Simulation summary

compound & case & theory & remark & k_B T² d ln k/dT for the reaction from the adsorbed state at 250 °C [eV] & base-10 logarithm of the unimolecular rate constant from the adsorbed state in s⁻¹ at 250 °C & log10 of the backward rate constant (s⁻¹) at 250 °C & log10 of the reactive sticking probability at 250 °C \\
\hline
a-SiO2 with an OH site density of 4.1 sites/nm² & reaction O-H* + HfCl4 → O-HfCl3* + HCl at a full inhibitor layer of (tert-butyl)(dimethylamino)dimethylsilane (bound by SiMe2(tBu)(NMe2) + H* → SiC6H15* + C2H7N; 2.1 per nm²), less one molecule per cell,, 1.45 nm² cell, gas at 10 Pa & transition-state theory on ωB97M-V//r2SCAN+rVV10 & not checked against measurements; one patch of a glass that a learned potential made; the slab has a lower form; with estimated vibrations & 0.62 & 7.1 & 10.6 & 0.0 \\